With r2SCAN meta-GGA, we obtain for orthorhombic Ti₅MnCo₆ (Cmmm, no. 65) an elastic constant (C44) of 100 GPa, an elastic constant (C55) of 103 GPa and an elastic constant (C66) of 82.9 GPa. With r2SCAN+rVV10, we obtain for rock-salt RbCl (Fm-3m) a nearest neighbours (Rb–Cl) of 3.27 Å. With r2SCAN meta-GGA, we obtain for monoclinic Ba₄Pd₂Ag₅ (P2/m, no. 10) an interband ε2 (0.5 eV) of 31, an interband ε2 (0.75 eV) of 25, an interband ε2 (1 eV) of 16, an interband ε2 (1.25 eV) of 18, an interband ε2 (1.5 eV) of 15 and an interband ε2 (2 eV) of 10. Calculations on hexagonal Mn₄OF₆ (P6₃mc, no. 186) with r2SCAN+U yield an energy above hull of 53 meV/atom and a density of 4.53 g/cm³. Calculations on Sc5Zn2Bi (I4/mcm) with r2SCAN meta-GGA yield an electrons per atom (filled shells, Bi 6p) of 4.0 and a band centre from the Fermi level (filled shells, Bi 6p) of -3.41 eV. With r2SCAN meta-GGA, we obtain for tetragonal Co₂IrPd (P4/mmm, no. 123) a log moment slope with log volume of 0.43 and a hydrostatic bulk modulus of 216 GPa. With r2SCAN+rVV10 shifted to the HSE06 gap, we obtain for monoclinic C₁₄H₈F₆N₂ (P2₁/c, no. 14) a refractive index at 589 nm (at 51° from a) of 1.71, a refractive index at 589 nm (along b) of 1.94 and a refractive index at 589 nm (at 35° from c) of 2.04. Calculations on tetragonal Ba₁₀Sb₄O₃ (I4/mmm, no. 139) with r2SCAN+rVV10 yield a shear modulus of 22.5 GPa, a Young's modulus of 57.2 GPa, a Poisson ratio of 0.27, a density of 5.65 g/cm³, a hydrostatic bulk modulus of 41.9 GPa and a universal anisotropy index of 0.07. Calculations on orthorhombic VIr (Cmmm, no. 65) with r2SCAN meta-GGA yield a permittivity at 633 nm (ε1) of 12 and a permittivity at 633 nm (ε2) of 39. Calculations on tetragonal Hf₂Ni₂Ir (P4/mbm, no. 127) with r2SCAN meta-GGA yield a plasma frequency of 3.75 eV, a rms Fermi velocity of 3.10 ×10⁵ m/s, a resistivity times mean free path of 11.8 ×10⁻¹⁶ Ω m², a lowest plasma frequency of 3.52 eV, a highest plasma frequency of 4.18 eV and a resistivity times mean free path along best axis of 10.9 ×10⁻¹⁶ Ω m². With r2SCAN meta-GGA, we obtain for tetragonal Y₅In₂As (I4/mcm, no. 140) a plasma frequency of 1.77 eV, a rms Fermi velocity of 2.34 ×10⁵ m/s, a resistivity times mean free path of 40.3 ×10⁻¹⁶ Ω m², a lowest plasma frequency of 1.74 eV, a highest plasma frequency of 1.78 eV and a resistivity times mean free path along best axis of 39.6 ×10⁻¹⁶ Ω m². With r2SCAN meta-GGA, we obtain for cubic Y₄MnGa₁₂ (Im-3m, no. 229) a bulk modulus of 81 GPa. Calculations on monoclinic Rb₂HgTeS (P2₁/m, no. 11) with HSE06 hybrid DFT yield a computed least direct gap of 1.74 eV, a computed band gap with spin-orbit coupling of 1.71 eV and a computed least direct gap with spin-orbit coupling of 1.71 eV. Calculations on C4H9CuNO3 (P21/c) with r2SCAN+rVV10 yield an elastic constant (C44) of 8.7 GPa, an elastic constant (C55) of 11.5 GPa, an elastic constant (C66) of 4.1 GPa, an elastic constant (C15) of 1.1 GPa, an elastic constant (C25) of -5.7 GPa and an elastic constant (C35) of -3.5 GPa. Calculations on monoclinic KCuMnCl₆ (C2, no. 5) with r2SCAN+U+rVV10 shifted to the HSE06 gap yield a refractive index at 589 nm (at 39° from c) of 1.77, a refractive index at 589 nm (at 46° from a) of 2.10 and a refractive index at 589 nm (along b) of 2.77. Calculations on SrIrSi3 (I4mm) with r2SCAN meta-GGA yield an interband ε2 (3 eV) of 12 and an interband ε2 (5 eV) of 9.1. Calculations on orthorhombic Cu₃ScO₆ (Cmmm, no. 65) with r2SCAN meta-GGA yield an elastic constant (C11) of 351 GPa, an elastic constant (C12) of 139 GPa, an elastic constant (C13) of 120 GPa, an elastic constant (C22) of 375 GPa, an elastic constant (C23) of 123 GPa and an elastic constant (C33) of 278 GPa. With HSE06 hybrid DFT, we obtain for hexagonal Ba₃AsP₂ (P-62m, no. 189) a computed least direct gap of 1.28 eV and a computed band gap with spin-orbit coupling of 1.23 eV. With r2SCAN meta-GGA, we obtain for tetragonal CaNi₂Cu₄ (I4/mmm, no. 139) a states at the Fermi level of 0.51 per eV per atom. Calculations on 119Sn Mössbauer spectroscopy of monoclinic Ti₄GaSn (C2/m, no. 12) with r2SCAN meta-GGA yield an isomer shift against CaSnO3 or SnO2 (Sn) of 1.65 mm/s, a quadrupole splitting (Sn) of -0.82 mm/s, a field gradient Vzz (Sn) of 9.86 ×10²¹ V/m² and a field gradient's asymmetry (Sn) of 0.12. When SrSi2B2O8 (Pnma) is measured, the refractive index is 1.627 (at 589 nm, middle principal value). With r2SCAN shifted to the HSE06 gap, we obtain for orthorhombic SrSi₂B₂O₈ (Pnma, no. 62) a refractive index at long wavelengths of 1.61, an electronic permittivity of 2.59, a refractive index at 589 nm of 1.62, a birefringence at long wavelengths of 0.002, a birefringence at 589 nm of 0.002 and a Abbe number of 90. Calculations on La2CuAlSe5 (Cmc21) with r2SCAN shifted to the HSE06 gap yield a refractive index at 589 nm (along a) of 3.20, a refractive index at 589 nm (along b) of 3.17 and a refractive index at 589 nm (along c) of 3.38. Calculations on tetragonal BaSnP (P4/nmm, no. 129) with r2SCAN+rVV10 yield an interband ε2 (0.5 eV) of 1.4, an interband ε2 (0.75 eV) of 1.5, an interband ε2 (1 eV) of 2.4, an interband ε2 (1.25 eV) of 9.3, an interband ε2 (1.5 eV) of 8.4 and an interband ε2 (2 eV) of 11. Calculations on monoclinic Sc₂Mn₃Al (C2, no. 5) with r2SCAN meta-GGA yield an elastic constant (C46) of 12.0 GPa.